Compound  Space group  Theory  Result
Ag₃AsS₄  Pmn2₁  DFT-HSE06  calculated least direct gap 1.73 eV; calculated band gap with spin-orbit coupling 1.70 eV
LiSnP  P63mc  DFT-HSE06  calculated least direct gap 1.53 eV; calculated band gap with spin-orbit coupling 0.90 eV
RbIn3S5  P2/m  DFT-HSE06  calculated least direct gap 2.11 eV
NaGdTi₂O₆ (sodium gadolinium titanium oxide)  Pmn2₁  r2SCAN+U  calculated least direct gap 3.03 eV